formula	system	functional	remark	O 1s binding energy shift relative to defect-free bulk in the initial-state approximation (single atom 0.9 Å from the defect centre) [eV]	O 1s binding energy shift relative to defect-free bulk in the initial-state approximation (single atom 2.1 Å from the defect centre) [eV]	O 1s binding energy shift relative to defect-free bulk in the initial-state approximation (single atom 3.1 Å from the defect centre) [eV]	O 1s binding energy shift relative to defect-free bulk in the initial-state approximation (single atom 3.3 Å from the defect centre) [eV]	O 1s binding energy shift relative to defect-free bulk in the initial-state approximation (single atom 3.4 Å from the defect centre) [eV]	mean O 1s BE shift vs. defect-free bulk in the initial-state approximation (2 atoms 4.2 Å from the defect centre, lower-valued of 2 groups at this distance) [eV]
romarchite (tin(II) oxide)	(Y_Sn–Y_Sn) defect complex, defect charge of 0	r2SCAN meta-GGA	such values missed their lab check	-0.99	-0.10	-0.11	-0.13	-0.26	-0.15